[r²SCAN] NbVTe4 (space group P-3m1, #164) (remark: the magnetic order is undecided): maximum local moment m_max = 1.62 Bohr magnetons, net magnetization = 0.12 T, abs(P(E_F)) = 34 %, energetic preference for ferromagnetism over the lowest-lying alternative ordering = 8 meV per magnetic atom
[r2SCAN+rVV10] AgHf2Se4 (space group P2/c, #13): mean atomic volume = 24.1 Å^3/atom
[r²SCAN] Co2Cu3 (space group R-3m, #166): modulus of rigidity = 73 GPa, E = 194 GPa
[r2SCAN+rVV10] Au4MoTe4 (space group Pca21, #29): ρ = 9.66 g cm⁻³, energy above the convex hull of competing phases = 63 meV/atom, cohesive energy = 3.55 eV atom⁻¹
[r2SCAN+rVV10] Cr2GeTe3 (space group P21/m, #11): mean atomic volume = 24.8 Å^3/atom
[r2SCAN+rVV10] La2PdSiO6 (space group P21/c, #14): mean atomic volume = 14.1 Å^3/atom
[r2SCAN+rVV10] K2SiC23N(PF6)F6 (space group P1, #1): ρ = 2.32 g cm⁻³, energy above the convex hull of competing phases = 31 meV/atom
[B3LYP] Rb5GeO3(NH)(NH2) (space group P-1, #2): calculated E_gap = 3.30 eV
[r²SCAN] Mg3ScAlN4 (space group R-3m, #166): ρ = 3.17 g cm⁻³, energy above the convex hull of competing phases = 84 meV/atom, cohesive energy = 4.82 eV atom⁻¹
[LDA against the same mixture relaxed again] CuAuGa2Al2 (space group P4mm), compare: mixture: energy above the competing phase assemblage in the local-density approximation = 38 meV/atom
[r²SCAN] ZnGaAsPo (space group R3m), (01-15) surface: surface formation energy = 0.46 J m⁻²
[r²SCAN] Al6C3N2 (space group R-3m, #166): ρ = 3.15 g cm⁻³, cohesive energy = 5.58 eV atom⁻¹; vs experimental value: density = 3.04 g/cm³
[r²SCAN] CuIr2O5 (space group P21): magnetic moment = 0.12 μB per atom
[r2SCAN+rVV10] MgZr2O5 (space group P21/c, #14): ρ = 5.38 g cm⁻³, cohesive energy = 7.04 eV atom⁻¹
[GGA-PBEsol] NiPt (space group Pm-3m, #221): ρ = 16.53 g cm⁻³, energy above the convex hull of competing phases = 83 meV/atom, DOS(E_F) = 1.54 per eV per atom
[r²SCAN] BaFe2S4 (space group P4/nbm, #125): E_f = -1.18 eV atom⁻¹
[r²SCAN] Mn4CoAu (space group P42/mmc, #131): bulk modulus K = 110 GPa
[G0W0 from HSE06 with spin-orbit coupling] bismuth arsenide (BiAs) (space group C2/m, #12), start: HSE06: classification margin from one-shot GW = 0.68 eV, signed inversion gap at the G0W0 level (negative when bands are inverted) = -0.80 eV, persistent inversion energy in the single-shot GW approximation = -0.68 eV
[r2SCAN+rVV10] α-triphosphorus pentanitride (space group C2/c, #15), non-spin-polarized: E_f = -0.46 eV atom⁻¹; vs experimental value: P3N5 (phase not stated): formation enthalpy = -71.4 kcal/mol, or -0.387 eV/atom (298 K)
[r2SCAN+rVV10] Co2Au2Se5 (space group P2/m, #10): ρ = 7.93 g cm⁻³, energy above the convex hull of competing phases = 68 meV/atom, cohesive energy = 3.65 eV atom⁻¹, DOS(E_F) = 0.39 per eV per atom
[r2SCAN+rVV10] NaBi2SbO6 (space group P21/c), no spin: ρ = 7.58 g cm⁻³, cohesive energy = 4.20 eV atom⁻¹
[r2SCAN+rVV10] UReO6 (space group P212121, #19): E_f = -2.46 eV atom⁻¹
[r²SCAN] BaSnNbN3 (space group I4mm, #107): mean atomic volume = 19.8 Å^3/atom
[r²SCAN] InAl3S6 (space group P31, #144): magnetic moment = 0.00 μB per atom
[r²SCAN] V2AgAl (space group P4/nmm): mean atomic volume = 15.1 Å^3/atom
[r²SCAN] BaV3Au (space group C2/m): E_f = -0.23 eV atom⁻¹
[r²SCAN] HfPd6Ga (space group P4/mmm, #123): magnetic moment = 0.00 μB per atom
[r2SCAN+rVV10] BeGe2P2 (space group P-4m2, #115): magnetic moment = 0.00 μB per atom
[r²SCAN] In6B (space group P63/mmc, #194): ρ = 6.90 g cm⁻³, cohesive energy = 2.80 eV atom⁻¹, DOS(E_F) = 0.41 per eV per atom
[r²SCAN] CaPtAl2 (space group Cmcm, #63): ρ = 6.01 g cm⁻³, energy above the convex hull of competing phases = -24 meV/atom, cohesive energy = 4.67 eV atom⁻¹, DOS(E_F) = 0.38 per eV per atom
[HSE06] Fe3ReO8 (space group P1, #1): magnetic moment = 0.42 μB per atom
[r2SCAN+U] InMoO3 (space group R3c, #161): ρ = 6.89 g cm⁻³